First-principles data

cluster of 4 Al atoms on the clean Ta termination of θ-TaN(0001), lowest-energy structure lying parallel to the surface; DFT-PBEsol; minimum Al–Al distance within the cluster 2.53 Å; shortest interatomic distance to Ta in the surface 2.65 Å; net Bader charge of the cluster 0.26 e; Σm_Hirshfeld over the cluster atoms (spin only) 0.0 Bohr magnetons; E$_{adh}$, frozen free-cluster reference (positive = bound) 11.29 eV